DFT results

* aqueous conversion of [MoOF4(H2O)]⁻ (distorted octahedral, doublet) to [MoOF4]⁻ (square pyramidal, doublet), balanced with H2O(l): LC-ωPBE-D3(BJ)/SMD//B3LYP-D4 with no outer waters (remark: not checked against measurements) change in standard Gibbs free energy at 25 °C 0.7 kJ mol⁻¹
* aqueous conversion of [Ta(C2H4O2)(OH)3(H2O)] (distorted octahedral, singlet, ligand bound by 2 alcohol O) to [Ta(C2H5O2)(OH)4(H2O)] (octahedral, singlet, ligand bound by 1 alcohol O, protonated at alcohol O), balanced by liquid water; ligand, in any protonation state: ethylene glycol: ωB97M-V/SMD//B3LYP-D4 with no outer waters (remark: not checked against measurements) change in standard Gibbs free energy at 25 °C 14.6 kJ mol⁻¹
* aqueous conversion of [Cr(HO2)2(OH)(H2O)3] (octahedral, quartet, ligand bound by 2 O, protonated at O ×2) to [Cr(HO2)(O2)(H2O)3] (octahedral, quartet, ligand bound by 3 O, protonated at O), balanced by liquid water; ligand, in any protonation state: peroxide: r²SCAN-D4/SMD//B3LYP-D4 with no outer waters (remark: not checked against measurements) change in standard Gibbs free energy at 25 °C 11.3 kJ mol⁻¹
* aqueous conversion of [WO2(C2H4NO2)(C2H5NO2)(OH)] (distorted octahedral, singlet, ligand bound by 1 amine N and 2 carboxyl O, protonated at amine N) to [WO2(C2H4NO2)2] (octahedral, singlet, ligand bound by 2 amine N and 2 carboxyl O), balanced by liquid water; ligand, in any protonation state: glycinate: ωB97M-V/SMD//B3LYP-D4 with no outer waters (remark: not checked against measurements) change in standard Gibbs free energy at 25 °C 10.4 kJ mol⁻¹